At the r2SCAN level, Ti<sub>4</sub>Nb<sub>3</sub>MoFe<sub>4</sub> (P2/m, no. 10) shows an E<sub>f</sub> of 0.09 eV/atom.
At the r2SCAN level, SrMg2AuGa (I4mm) shows an E<sub>f</sub> of -0.51 eV/atom.
According to PBEsol, the (001) Sr<sub>2</sub>CrN<sub>3</sub> surface (P-1, no. 2) (slab thickness = 6.0 Å) has an E<sub>vac</sub> − E<sub>CBM</sub> of 2.08 eV.
At the PBEsol level, silver-site manganese in K<sub>2</sub>AgAs (Cmcm, no. 63) (12.5% Mn doping) shows a theoretical widest DOS gap near the Fermi level E<sub>F</sub> of 0.353 eV and a theoretical HOMO-LUMO energy gap ΔE<sub>HL</sub> of 0.325 eV.
According to HSE12, a 2D form of ScGe<sub>2</sub>Sb<sub>3</sub>Te<sub>8</sub> (Cm, no. 8) (2-layer) (remark: doubtful) has an electron work function of 4.36 eV.
At the HSE06 level, Ba<sub>3</sub>Hf<sub>3</sub>AsP<sub>5</sub> (Cm, no. 8) shows a DOS within ~0.4 eV of E<sub>F</sub> of 0.100 states/eV per atom and an energy of mixing ΔE<sub>mix</sub> (reference states: BaHfAs<sub>2</sub> and BaHfP<sub>2</sub>, both in space group R-3m) of 1.746 meV atom⁻¹.
At the rev-vdW-DF2 level, VSnS<sub>2</sub>Se<sub>2</sub> (Pm, no. 6) shows an E<sub>f</sub> of -0.57 eV/atom.
At the HSE06 level, AgCd<sub>2</sub>AlS<sub>4</sub> (I-42m, no. 121) shows a theoretical widest DOS gap near the Fermi level E<sub>F</sub> of 2.464 eV and a theoretical HOMO-LUMO energy gap ΔE<sub>HL</sub> of 2.464 eV.
At the r2SCAN+rVV10 level, a neutral potassium-site vacancy in KNa<sub>2</sub>PO<sub>3</sub>S (Cm, no. 8) (32-atom supercell, elemental reference states) shows a formation energy E<sub>f</sub> of 4.32 eV.
At the r2SCAN+rVV10 level, the (010) Pb<sub>3</sub>SeTe<sub>2</sub> surface (C2/c, no. 15) (slab thickness = 20.2 Å) shows an E<sub>vac</sub> − E<sub>CBM</sub> of 4.05 eV.
At the LDA level, the (100) surface of CoGe2 (C2/m) (10.8 Å film) (remark: doubtful: it includes the strain energy of another functional's geometry) shows a surface energy of 1.36 J/m2.
According to BEEF-vdW, the (010) LiPoO<sub>2</sub>Br surface (P2<sub>1</sub>/m, no. 11) (slab thickness = 8.2 Å) has an E<sub>vac</sub> − E<sub>CBM</sub> of 3.86 eV.
At the SOGGA level, Br substituting for Se (site 1 of 7) in Pt4SSe7 (P3m1) (1 in 21) shows a DOS within ~0.4 eV of E<sub>F</sub> of 0.296 states/eV per atom.
According to r2SCAN, a neutral Sn vacancy (site 2 of 5) in Sn5Ge3Si4 (Pm) (24-atom cell) has a DOS within ~0.4 eV of E<sub>F</sub> of 0.230 states/eV per atom.
At the PBEsol level, Ru4FeGa5 (P4/mmm) (remark: without LO-TO splitting) shows a highest-frequency Γ mode without LO–TO splitting of 236 1/cm.
At the PET-OMAD-S (machine-learned potential) level, the (010) TaMoN surface (Cm, no. 8) (slab thickness = 7.3 Å) shows a surface energy of 2.96 J/m2.
At the AM05 level, oxygen-site nitrogen (site 2 of 3) in Sr<sub>2</sub>HfPbO<sub>6</sub> (P2<sub>1</sub>/c, no. 14) (substitution level 1/24) shows a net spin magnetization integrated over the cell of 1 μ_B and a largest atomic spin magnetic moment of 0.799 μ_B.
At the r2SCAN level, a neutral zinc-on-phosphorus antisite (4-fold site) in Ca<sub>3</sub>Cu<sub>2</sub>Zn<sub>2</sub>P<sub>4</sub> (P-3m1, no. 164) (44-atom simulation cell) shows a mean radial shift ⟨Δr⟩ of the defect's first neighbours (negative if inward) of -0.007 Å and a max. displacement of host atoms of 0.121 Å.
According to PBEsol, the (110) Fe<sub>4</sub>CoPt<sub>2</sub>Ni surface (P4mm, no. 99) (slab thickness = 9.4 Å) has a DOS within ~0.2 eV of E<sub>F</sub> of 0.903 states/eV per atom and a largest atomic spin magnetic moment of 3.142 μ_B.
At the LDA level, Mn substituting for V in V2Cl3Br3 (P-62m) (1 in 6) (remark: doubtful: it includes the strain energy of another functional's geometry) shows an energy of substitution of 1.63 eV.
According to TM, SnSi<sub>4</sub>C (Cm, no. 8) has a DOS within ~0.4 eV of E<sub>F</sub> of 0.132 states/eV per atom.
According to r2SCAN, RhNiP (P31m, no. 157) has a DOS within ~0.4 eV of E<sub>F</sub> of 0.436 states/eV per atom.
At the PBEsol level, potassium-site magnesium in potassium tantalate (Pm-3m, no. 221) (substitution level 1/8) shows a theoretical HOMO-LUMO energy gap ΔE<sub>HL</sub> of 0.000 eV.
At the HSE06+D3 level, H<sub>2</sub>Cd<sub>2</sub>O<sub>3</sub> (P-3m1, no. 164) shows an a of 3.419 Å, a lattice constant c of 7.704 Å, a calculated density of 5.852 g/cm^3, an average nearest-neighbor distance of 1.543 Å and an average spacing between adjacent layers of 7.704 Å.